[optB86b-vdW on r²SCAN geometries] titanium carbosilicide in P6_3/mmc, no. 194, interstitial Cd diffusion (remark: not checked against measurements): barrier to migration parallel to the (001) plane = 0.58 eV, formation energy of the highest transition state for Cd migration, referenced to bulk Cd = 3.07 eV
[HSE06-D3(BJ) on r²SCAN+rVV10 geometries] GaSe-type Ga2SeTe bilayer in AbbA CbbC stacking with the layers facing each other through their Se planes, each layer Se-Ga-Ga-Te from the interface outward, bottom-up stacking notation, uppercase anions (remark: not checked against measurements; sensitive to the layer spacing, which this method didn't relax): energy vs. the AbbA BaaB stacking = -15.88 meV per unit cell